AlF3 (01-12) deposited on TeO2 (100) by r2SCAN+rVV10 with HSE06 band edges → valence-band edge of AlF3 above that of TeO2 -5.32 eV, conduction-band edge of AlF3 above that of TeO2 1.30 eV
SrO (100) deposited on CuSbS2 (001) by r2SCAN+rVV10 with HSE06 band edges → valence-band edge of SrO above that of CuSbS2 -0.696 eV, conduction-band edge of SrO above that of CuSbS2 2.44 eV